Calculations on N_Se in Nb₅Se₄ (I4/m) (1 in 12) with rev-vdW-DF2 yield a DOS near EF (about ±0.4 eV) of 0.538 states/eV per atom.

Calculations on LaAuGe (P-6m2) with HSE yield a DOS near EF (about ±0.4 eV) of 0.452 states/eV per atom.

Calculations on SnGe₁₁ (Pmm2) with GFN1-xTB (tight binding) yield a DOS near EF (about ±0.4 eV) of 0.069 states/eV per atom.

Calculations on a neutral Ge-on-Sc antisite (next to 6 Ga and 1 Ge) in Sc4Ga3Ge (Pmm2) (32-atom cell) with HSE yield a DOS near EF (about ±0.4 eV) of 0.509 states/eV per atom.

With r²SCAN, we obtain for In_Sn in NiAs-type SnCu (6.25% In) a DOS near EF (about ±0.4 eV) of 0.278 states/eV per atom.

With r²SCAN, we obtain for Sb_Ge (site 12 of 13) in SnGe₁₃ (P1) (1 in 26) a DOS near EF (about ±0.4 eV) of 0.190 states/eV per atom.

Calculations on HfWRuC (P-6m2) with OFR2 yield a DOS near EF (about ±0.4 eV) of 0.534 states/eV per atom.

Calculations on As_Si (5-fold site) in YIrSi₃ (I4mm) (1 in 15) with r2SCAN+D3(BJ)+SOC yield a DOS near EF (about ±0.4 eV) of 0.273 states/eV per atom.